First-principles data

r2SCAN+rVV10 run on Cd(0001) deposited on Hf-ended SrHfO3(101) finished: metal–substrate distance = 2.55 Å
r2SCAN+rVV10 run on Fe(110) deposited on ZnAl2O4(001) finished: metal–substrate distance = 2.16 Å
r2SCAN+rVV10 run on Cu(111) deposited on tetragonal zirconia-structured ZrO2(101) finished: metal–substrate distance = 1.90 Å
r2SCAN+rVV10 run on Co(0001) on Sr-ended SrHfO3(010) (orthorhombic perovskite structure) finished: metal–substrate distance = 2.49 Å
r2SCAN+rVV10 run on Zn(0001) deposited on baddeleyite-structured ZrO2(−111) finished: metal–substrate distance = 2.26 Å
r2SCAN+rVV10 run on Zn(0001) deposited on CaO(001) finished: metal–substrate distance = 2.83 Å
r2SCAN+rVV10 run on Pb(111) on Ti-ended PbTiO3(100) (tetragonal perovskite structure) finished: metal–substrate distance = 2.77 Å
r2SCAN+rVV10 run on Cu(001) deposited on corundum-structured In2O3(01−12) finished: metal–substrate distance = 1.81 Å
r2SCAN+rVV10 run on Ag(111) deposited on corundum-structured Al2O3(0001) finished: metal–substrate distance = 2.30 Å
r2SCAN+rVV10 run on Pt(001) on MgWO4(010) (wolframite structure) finished: metal–substrate distance = 2.23 Å
r2SCAN+rVV10 run on Cr(110) on Hf-ended SrHfO3(101) (orthorhombic perovskite structure) finished: metal–substrate distance = 2.08 Å
r2SCAN+rVV10 run on Ni(111) deposited on polar orthorhombic hafnia-structured HfO2(100) finished: metal–substrate distance = 1.64 Å
r2SCAN+rVV10 run on Nb(110) deposited on NaF(001) finished: metal–substrate distance = 2.62 Å
r2SCAN+rVV10 run on RuAl(110) deposited on MgO(001) finished: metal–substrate distance = 2.59 Å
r2SCAN+rVV10 run on Ag(001) on SnO2(101) (rutile structure) finished: metal–substrate distance = 1.98 Å
r2SCAN+rVV10 run on TiAl(101) on Sr-ended SrHfO3(010) (orthorhombic perovskite structure) finished: metal–substrate distance = 2.34 Å